Q: What does PET-OMat-S (machine-learned potential) give for Ni3Pt2Ga in Cmmm?
A: The minimum optical phonon frequency ω_min at the Γ point (imaginary modes negative) is 110.1 cm⁻¹.

Task: estimate the SevenNet-l3i5 (machine-learned potential) result for WMoPt2 in Cmmm.
Answer: minimum optical phonon frequency ω_min at the Γ point (imaginary modes negative) 43.32 cm⁻¹

Task: estimate the EAM (force field) result for intermetallic Co₃PtNi₂ in I4₁/amd.
Answer: minimum optical phonon frequency ω_min at the Γ point (imaginary modes negative) 75.25 cm⁻¹

Task: estimate the LDA result for cesium sodium arsenide (CsNa₂As) in Fm-3m.
Answer: minimum optical phonon frequency ω_min at the Γ point (imaginary modes negative) 66.04 cm⁻¹

Task: estimate the r²SCAN result for Na5NpO6 in C2/m (+0.75% biaxial strain in the (100) plane).
Answer: minimum optical phonon frequency ω_min at the Γ point (imaginary modes negative) 55.01 cm⁻¹, average high-frequency dielectric constant 3.198 and isotropically averaged refractive index n(λ → ∞) 1.788

Task: estimate the PBEsol result for MgZn₃SeTe₃ in Amm2.
Answer: minimum optical phonon frequency ω_min at the Γ point (imaginary modes negative) 32.65 cm⁻¹

Task: estimate the SevenNet-0 (machine-learned potential) result for BaCe4Y4 in I4/mmm (remark: doubtful: it relaxed to a cell whose proportions differ from the given one's by over 8%).
Answer: minimum optical phonon frequency ω_min at the Γ point (imaginary modes negative) -31.46 cm⁻¹

Task: estimate the PBEsol result for SbScO3 in R3m.
Answer: minimum optical phonon frequency ω_min at the Γ point (imaginary modes negative) 165.8 cm⁻¹, average high-frequency dielectric constant 4.872, onset energy of strong light absorption (abs. coeff. 10/μm) 3.624 eV, reflectance (589 nm) 17.08 %, optical constant n at 589 nm 2.409 and extinction coefficient k at 589 nm 0.000